the gas-phase ion-pair formation e⁻ + NHMe → CH3⁺ + NH⁻ + e⁻ (parent molecule: methylaminyl radical) was studied in PBE0-D3(BJ)//ωB97X-D3(BJ) (remark: not checked against measurements), where its thermodynamic energy threshold E_thr at 0 K equals 13.12 eV. Within ωB97M-V//ωB97X-D3(BJ), the gas-phase ion-pair formation e⁻ + SiH3(NEtMe) → SiH2(NEtMe)⁺ + H⁻ + e⁻ (remark: not checked against measurements) is found to have a thermodynamic energy threshold E_thr at 0 K of 9.15 eV. Within B2GP-PLYP-D3(BJ)//ωB97X-D3(BJ), the gas-phase dissociative electron attachment e⁻ + CH2FCF2 → CH2=CF2 + F⁻ (parent molecule: 1,1,2-trifluoroethyl radical) (remark: not checked against measurements) is found to have a thermodynamic energy threshold E_thr at 0 K of -1.40 eV. the gas-phase dissociative ionization e⁻ + Fe(allyl)2 → Fe(allyl) + allyl⁺ + 2 e⁻ was studied in B2GP-PLYP-D3(BJ)//ωB97X-D3(BJ) (remark: not checked against measurements; a ground state's spin is unsure), where its thermodynamic energy threshold E_thr at 0 K equals 11.42 eV. the gas-phase dissociative ionization e⁻ + IrOI2 → IrOI⁺ + I + 2 e⁻ was studied in PBE0-D3(BJ)//ωB97X-D3(BJ) (remark: not checked against measurements; includes a large, rough spin-orbit shift; a ground state's spin is unsure), where its thermodynamic energy threshold E_thr at 0 K equals 11.61 eV. the gas-phase dissociative ionization e⁻ + Ru(acac)(CO)2 → Ru(acac)(CO)⁺ + CO + 2 e⁻ (acac: acetylacetonato) was studied in PBE0-D3(BJ)//ωB97X-D3(BJ) (remark: not checked against measurements), where its thermodynamic energy threshold E_thr at 0 K equals 9.57 eV. Within PBE0-D3(BJ)//ωB97X-D3(BJ), the gas-phase dissociative ionization e⁻ + GeH(OMe)3 → Ge(OMe)3⁺ + H + 2 e⁻ (remark: not checked against measurements) is found to have a thermodynamic energy threshold E_thr at 0 K of 10.44 eV. the gas-phase dissociative electron attachment e⁻ + Hmmp → mmp⁻ + H (parent molecule: 1-methoxy-2-methyl-2-propanol, mmp: 1-methoxy-2-methyl-2-propoxyl radical) was studied in PBE0-D3(BJ)//ωB97X-D3(BJ) (remark: not checked against measurements), where its thermodynamic energy threshold E_thr at 0 K equals 2.52 eV. the gas-phase ion-pair formation e⁻ + BH2(NEtMe) → BH(NEtMe)⁺ + H⁻ + e⁻ was studied in B2GP-PLYP-D3(BJ)//ωB97X-D3(BJ) (remark: not checked against measurements), where its thermodynamic energy threshold E_thr at 0 K equals 10.10 eV. gas-phase negative ion formation via e⁻ + SOBr₂ → SBr₂ + O⁻ was studied in r2SCAN-D4//ωB97X-D3(BJ) (remark: not checked against measurements), where its thermodynamic energy threshold E_thr at 0 K equals 3.06 eV. Within CCSD(T)//ωB97X-D3(BJ), gas-phase negative ion formation via e⁻ + AlBrI₂ → AlBrI + I⁻ (remark: not checked against measurements) is found to have a thermodynamic energy threshold E_thr at 0 K of 0.40 eV. dissociative ionization of gaseous TiH₃ by electron impact to give rearranged TiH₂⁺, neutral H and 2 outgoing electrons was studied in PBE0-D3(BJ)//ωB97X-D3(BJ) (remark: not checked against measurements), where its thermodynamic energy threshold E_thr at 0 K equals 9.26 eV. Within B2GP-PLYP-D3(BJ)//ωB97X-D3(BJ), the EI fragmentation Fe(CO)₂ + e⁻ → [CO]⁺ + Fe(CO) + 2e⁻ (gas phase) (remark: not checked against measurements; spin-contaminated; a ground state's spin is unsure) is found to have a thermodynamic energy threshold E_thr at 0 K of 15.93 eV. the gas-phase ion-pair formation e⁻ + GeCl2(NEtMe) → GeCl2⁻ + NEtMe⁺ (rearranged) + e⁻ was studied in B2GP-PLYP-D3(BJ)//ωB97X-D3(BJ) (remark: not checked against measurements), where its thermodynamic energy threshold E_thr at 0 K equals 5.05 eV. Within ωB97M-V//ωB97X-D3(BJ), the dissociative attachment process e + MoH₅ → H + MoH₄⁻ in the gas phase (remark: not checked against measurements) is found to have a thermodynamic energy threshold E_thr at 0 K of 0.80 eV. Within ωB97M-V//ωB97X-D3(BJ), the gas-phase dissociative electron attachment e⁻ + GeMeI → GeI⁻ + CH3 (remark: not checked against measurements) is found to have a thermodynamic energy threshold E_thr at 0 K of 1.17 eV.